| crystal | symmetry | case | method | result |
|---|---|---|---|---|
| InP | - | defect pair of a cadmium atom occupying an indium lattice site and a silicon atom occupying an indium lattice site (CdIn–SiIn), charge 0, atom: Cd with 4 P at 2.54 to 2.61 Å, part of the defect | r²SCAN | Bader charge of Cd (ground state) 0.61 e |
| RhAl | Pm3̄m | cadmium atom occupying a rhodium lattice site (CdRh) | r²SCAN | Bader charge of Cd -0.58 e; magnetic moment of Cd 0 μB; relaxation volume 8.3 Å³; shortest Cd-Al distance 2.68 Å; shortest Cd-Rh distance 2.97 Å |